Calculated properties

Co$_3$Cu [No. 187], palladium incorporated on the copper sublattice, Pd doping level: 25% by GGA-PBEsol -> density of states within about 0.4 eV of the Fermi energy 0.974 states/eV per atom, spin polarization ratio near the Fermi energy -53.15 %, total spin moment per cell 19.45 Bohr magnetons, maximum site-projected spin moment 1.760 Bohr magnetons